First-principles data

* Sb_Si substitutional defect at the coincidence-site interface of tetragonal-phase MoSi2(110) and Ta-terminated WC-structured TaN(0001), solute in place of Si, 1.0 Å away from the interface plane, areal density one solute per 0.71 nm², 4:9 cell matching, rotation angle 0.1°, TaN in-plane strains of 2.8% and 2.5%: DFT-r2SCAN (remark: not checked against measurements; an idealized interface, with no sites tried inside the TaN) bulk-to-segregation-site energy difference for the solute, substitutional in bulk MoSi2 as reference (negative = exothermic segregation) -0.25 eV
* Ti-doped rutile GeO2 (P42/mnm) with 4.17% of the Ge sites substituted (1.5×10²¹ cm⁻³), periodically repeated neutral dopants, lattice constants fixed at the undoped r2SCAN values: DFT-r2SCAN (remark: not checked against measurements) average relative change in lattice parameter for an unconstrained cell 0.182 %, c-axis strain ε_c for an unconstrained cell 0.166 %, eigenstrain perpendicular to the c axis 0.190 %, ratio of linear lattice strain to dopant concentration, ε/N 1.22 Å^3, calculated lattice-strain component of ΔE_g upon doping -0.073 eV
* amorphous Ga-Zn-O with Ga:Zn = 1:1, Ga atom (neighbours O at 1.84, 1.84, 1.85 and 1.95 Å; H at 1.96 Å; nearest metal Zn at 2.84 Å; 1.96 Å from the defect) at an O vacancy with one H 2.5 Å away (charge 0; as H on metal; the missing O was bonded to 1 Ga and 2 Zn; the metals nearest to the vacant site are Ga at 1.6 Å, Zn at 1.7 Å, Zn at 2.3 Å, Ga at 3.2 Å and Ga at 3.4 Å): DFT-r2SCAN (remark: not checked against measurements; a learned potential made the glass; this method's Ga and In couplings were 30 to 70% too small in two measured radicals; the isotropic part lacks core polarization; this form is never the stable one in HSE06) ⁶⁹Ga isotropic HFC constant -20.8 MHz, ⁶⁹Ga principal hyperfine coupling (smallest in magnitude) -16.4 MHz, gallium-69 principal hyperfine parameter A of intermediate magnitude -22.6 MHz, ⁶⁹Ga hyperfine coupling A_zz (largest-magnitude principal value) -23.5 MHz
* initially bare InP(110), after adsorbing 2.0 O per nm², removal of one surface atom as InO(g), 1.47 nm² cell: r²SCAN+rVV10 (remark: not checked against measurements; a rebuilt layer, which a real surface needn't reach; an upper bound) E_removal (easiest site found, any ligands from the surface) 7.66 eV
* Pt(111) with a quarter monolayer of O adsorbed at fcc hollows in a (2×2) pattern, C atom (in C10H9Ru; bonded to H, 2 C and Ru; one of 9 alike) of the adsorbed product of the step RuCp2 → C10H9Ru* + H* (RuCp2 dissociates at a C-H bond of a ring), surface concentration Γ = 0.94 nm⁻²: RPBE ΔSCF on r²SCAN+rVV10 geometries (remark: its lab check passed, but had no case like this; the program warned about the relaxation's electronic state; the product may have lower forms) C 1s core-level binding energy relative to E_F (calibrated against one experimental peak) 284.89 eV
* HfZrO4 in Pc, Si on Hf's site next to a vacancy of O, polar orthorhombic phase, Hf and Zr in alternate (001) planes, charge -2, at a 3-fold site of O, C1 symmetry, atom: the defect's Si, with 2 O, 1 Zr and 1 Hf as neighbours: HSE06 at r²SCAN's lattice Einstein frequency along the stiffest axis (all other atoms fixed) 475 cm-1
* amorphous InGaZnO4 with a low mass density of 5.24 g cm⁻³, O atom (of those within 4 Å) whose 1s level changes most at an O vacancy (charge +2): r²SCAN ΔSCF (remark: not checked against measurements; a learned potential made the glass; without the cell's charged background, about 0.2 eV higher per unit of positive charge; some sites aren't minima in HSE06; most sites include a lasting rearrangement of the glass) ΔE_B(O 1s) relative to the O average in the defect-free film (mean of 35 sites) 0.35 eV, lowest O 1s core-level shift among 35 sites, relative to the mean O 1s binding energy of the defect-free film -1.04 eV, maximum ΔE_B(O 1s) over 35 sites, referenced to the mean for O in the defect-free film 1.34 eV, ΔBE(O 1s) vs. the defect-free film's O mean, avg. of the 3 sites bonded to 2 In + 1 Ga 0.71 eV
* Al(CH3)3 adsorbate on the IrAl(110) slab with mixed Al–Ir termination and a pre-existing adlayer of 7.8 CH3 units per nm², 1.02 nm² of surface per periodic cell: r²SCAN+rVV10//rev-vdW-DF2 (remark: the same calculation in rev-vdW-DF2 missed its lab check on clean surfaces; an adsorbed state may be short-lived) adsorption energy E_ads (negative = bound) -0.56 eV